formula  space group  case  experiment  theory  remark  result
AlGa₅N₅P  Cm  carbon incorporated on the nitrogen sublattice (C_N) (site 4 of 5), 10% C  -  DFT (r2SCAN)  -  calculated widest gap near the Fermi level 0.622 eV; calculated gap between filled and empty levels 0.000 eV
Mg₂CoH₅ (magnesium cobalt hydride)  P4/nmm  -  band gap 2.0 eV (empty Mg p-states to valence band edge, X-ray absorption and emission)  hybrid DFT (HSE06)  -  calculated widest gap near the Fermi level 1.314 eV; calculated gap between filled and empty levels 1.314 eV
geikielite (magnesium titanate)  -  bismuth incorporated on the titanium sublattice (Bi_Ti), 1 in 8  undoped MgTiO3 (geikielite, R-3): band gap 3.7 eV  DFT-PBEsol  -  calculated widest gap near the Fermi level 1.572 eV; calculated gap between filled and empty levels 0.150 eV
MgCdSe2  P3m1  -  -  hybrid DFT (HSE06)  -  calculated widest gap near the Fermi level 2.107 eV; calculated gap between filled and empty levels 2.107 eV
Mg3CdO4  Pmn21  Hg substituting for Cd, 1 in 4  -  hybrid DFT (HSE06)  -  calculated widest gap near the Fermi level 3.252 eV; calculated gap between filled and empty levels 3.252 eV
I (iodine)  P2/c  -  I2 (orthorhombic): band gap 1.3 eV (approximate value)  DD-RSH-CAM  -  calculated widest gap near the Fermi level 1.292 eV; calculated gap between filled and empty levels 1.292 eV
SnZn₂GeP₄  I4̄  copper incorporated on the zinc sublattice (Cu_Zn) (site 2 of 2), 6.25% Cu  -  DFT (r2SCAN)  -  calculated widest gap near the Fermi level 1.271 eV; calculated gap between filled and empty levels 0.000 eV
In8TeS2Se5  P3m1  P substituting for S (site 1 of 2), 1 in 6  -  CAM-B3LYP  doubtful  calculated widest gap near the Fermi level 2.322 eV; net spin moment of the cell 1 μB; largest spin moment on one atom 0.412 μB
AlBrI₂  Cm  neutral aluminum-site vacancy (V_Al), 36-atom cell  -  r2SCAN+D3(BJ)  -  calculated widest gap near the Fermi level 1.726 eV; calculated gap between filled and empty levels 0.000 eV
GaSH  P1  arsenic incorporated on the sulfur sublattice (As_S) (site 1 of 2), 1 in 8  -  DD-RSH-CAM  -  calculated widest gap near the Fermi level 1.669 eV; calculated gap between filled and empty levels 1.341 eV; net spin moment of the cell 1 μB; largest spin moment on one atom 0.286 μB
AlCoCl₆  -  neutral chlorine-site vacancy (V_Cl) in a sheet, 32-atom cell  -  DFT (r2SCAN)  doubtful: the run may have ended in a false, metastable or unconverged electronic or spin state  calculated widest gap near the Fermi level 0.464 eV; calculated gap between filled and empty levels 0.000 eV
AlYO₂S  P4mm  neutral sulfur-site vacancy (V_S), 40-atom cell  -  DFT (r2SCAN)  -  calculated widest gap near the Fermi level 2.087 eV; calculated gap between filled and empty levels 2.087 eV